r²SCAN run on Ca2YSnO (P4/mmm), 119Sn Mössbauer parameters finished: isomeric shift of Sn referred to CaSnO3 or SnO2 = 1.63 mm/s, Sn quadrupole splitting = 0.11 mm/s, main component Vzz of the EFG tensor at Sn = -1.34 ×10²¹ V/m², tin electric field gradient (EFG) asymmetry parameter = 0.00
r²SCAN run on Au9Sn (C2/m), 119Sn Mössbauer parameters finished: isomeric shift of Sn referred to CaSnO3 or SnO2 = 2.27 mm/s, Sn quadrupole splitting = 0.20 mm/s, main component Vzz of the EFG tensor at Sn = 2.07 ×10²¹ V/m², tin electric field gradient (EFG) asymmetry parameter = 0.98
r²SCAN run on La2NiSn (Pnma), 119Sn Mössbauer spectrum finished: isomeric shift of Sn referred to CaSnO3 or SnO2 = 1.86 mm/s, Sn quadrupole splitting = -0.23 mm/s, main component Vzz of the EFG tensor at Sn = 2.71 ×10²¹ V/m², tin electric field gradient (EFG) asymmetry parameter = 0.31
r²SCAN run on BaMnSnF6 (P3), 119Sn Mössbauer parameters finished: isomeric shift of Sn referred to CaSnO3 or SnO2 = 3.95 mm/s, Sn quadrupole splitting = 1.21 mm/s, main component Vzz of the EFG tensor at Sn = -14.7 ×10²¹ V/m², tin electric field gradient (EFG) asymmetry parameter = 0.00
r²SCAN run on Th6RuSn2 (P-62m), 119Sn Mössbauer parameters finished: isomeric shift of Sn referred to CaSnO3 or SnO2 = 1.86 mm/s, Sn quadrupole splitting = -0.34 mm/s, main component Vzz of the EFG tensor at Sn = 4.11 ×10²¹ V/m², tin electric field gradient (EFG) asymmetry parameter = 0.00
r2SCAN+rVV10 run on PdSn2Cl6 (P21/c), 119Sn Mössbauer spectrum finished: isomeric shift of Sn referred to CaSnO3 or SnO2 = 4.09 mm/s, Sn quadrupole splitting = 0.74 mm/s, main component Vzz of the EFG tensor at Sn = -8.88 ×10²¹ V/m², tin electric field gradient (EFG) asymmetry parameter = 0.15
r²SCAN run on Zr5CoSn3 (P6_3/mcm), 119Sn Mössbauer parameters finished: isomeric shift of Sn referred to CaSnO3 or SnO2 = 1.71 mm/s, Sn quadrupole splitting = 1.03 mm/s, main component Vzz of the EFG tensor at Sn = -11.4 ×10²¹ V/m², tin electric field gradient (EFG) asymmetry parameter = 0.77
r²SCAN run on Mg2In6Sn (C2/m), 119Sn Mössbauer spectrum finished: isomeric shift of Sn referred to CaSnO3 or SnO2 = 2.43 mm/s, Sn quadrupole splitting = 0.79 mm/s, main component Vzz of the EFG tensor at Sn = -9.50 ×10²¹ V/m², tin electric field gradient (EFG) asymmetry parameter = 0.22